With DFT-PBE, we obtain for LuNi2B2C [No. 139] (at 4 GPa) a density of states N(E) averaged over approximately E_F ± 0.2 eV of 0.487 states/eV per atom.
With PW91, we obtain for CdMg3SeTe3 [No. 123] (remark: doubtful) a density of states N(E) averaged over approximately E_F ± 0.2 eV of 0.078 states/eV per atom.
With DFT (r2SCAN), we obtain for SiNb2N3 [No. 164] (remark: doubtful: the k-mesh, or the interpolation on it, may be too coarse) a density of states N(E) averaged over approximately E_F ± 0.2 eV of 0.399 states/eV per atom.
With optB88-vdW, we obtain for Pt2SSe3 [P3m1] a density of states N(E) averaged over approximately E_F ± 0.2 eV of 0.194 states/eV per atom.
With DFT-PBEsol, we obtain for LaZnSn [No. 46] (uniaxial strain ∥ [010]: +1.6%, transverse dimensions constant) a density of states N(E) averaged over approximately E_F ± 0.2 eV of 0.583 states/eV per atom.
With DFT-PBEsol, we obtain for Mn2AlAs3 [P-6m2] (at 6 GPa) (remark: doubtful: the run may have ended in a false, metastable or unconverged electronic or spin state) a density of states N(E) averaged over approximately E_F ± 0.2 eV of 0.846 states/eV per atom, a spin polarisation in the vicinity of the Fermi level of -41.47 % and a maximum site-projected spin moment of 2.519 μ_B.
Calculations on Co2MoVP4 [No. 187] (ε_[0001] = +3%, uniaxial) with rSCAN yield a density of states N(E) averaged over approximately E_F ± 0.2 eV of 0.406 states/eV per atom.
With DFT (LDA), we obtain for RuCuGa2 [No. 123] (at 6 GPa) a density of states N(E) averaged over approximately E_F ± 0.2 eV of 0.297 states/eV per atom and a mean carrier speed at the Fermi energy of 6.594 10⁵ m/s.
Calculations on B1-MoN [No. 225] with DFT-PBEsol yield a density of states N(E) averaged over approximately E_F ± 0.2 eV of 0.801 states/eV per atom and a mean carrier speed at the Fermi energy of 6.319 10⁵ m/s.
With DFT (r2SCAN), we obtain for OsMnCoSi [F-43m] a density of states N(E) averaged over approximately E_F ± 0.2 eV of 0.521 states/eV per atom, a mean carrier speed at the Fermi energy of 2.048 10⁵ m/s, a spin polarisation in the vicinity of the Fermi level of 92.92 % and a maximum site-projected spin moment of 3.012 μ_B.
Calculations on NbTi3Si4 [No. 47] (under biaxial strain of -1.2% in the (001) plane) with DFT-PBEsol yield a density of states N(E) averaged over approximately E_F ± 0.2 eV of 0.551 states/eV per atom, a strain energy of 2.123 meV/atom and a mean biaxial stress (tension positive) of -2.106 GPa.
With DFT (r2SCAN), we obtain for Ag6AlBi [No. 25] (ε_[010] = +1.5%, uniaxial) a density of states N(E) averaged over approximately E_F ± 0.2 eV of 0.272 states/eV per atom.
Calculations on CoNi3 [R-3m] with DFT (LDA) yield a density of states N(E) averaged over approximately E_F ± 0.2 eV of 1.278 states/eV per atom, a mean carrier speed at the Fermi energy of 2.810 10⁵ m/s, a spin polarisation in the vicinity of the Fermi level of -72.55 % and a maximum site-projected spin moment of 1.575 μ_B. In the lab, CoNi3 (Fm-3m) shows an ordered moment of 1.9 μB (for Co, neutron diffraction).
With WC, we obtain for AuNiB [No. 31] a density of states N(E) averaged over approximately E_F ± 0.2 eV of 0.185 states/eV per atom.
Calculations on TiWC [P3m1] with DFT (r2SCAN) yield a density of states N(E) averaged over approximately E_F ± 0.2 eV of 0.250 states/eV per atom and a mean carrier speed at the Fermi energy of 2.349 10⁵ m/s.
Calculations on LaFe2SbO6 [No. 155] (in the LaSc2SbO6 lattice) with DFT-PBE (remark: doubtful) yield a density of states N(E) averaged over approximately E_F ± 0.2 eV of 0.519 states/eV per atom and a spin polarisation in the vicinity of the Fermi level of -36.59 %.